{"compound": "Mg₂ZnO₃", "space_group": "P6₃mc", "method": "rigid-ion Morse (force field)", "E − E(P3m1 order, 17% unlike pairs) [meV/atom]": -0.172}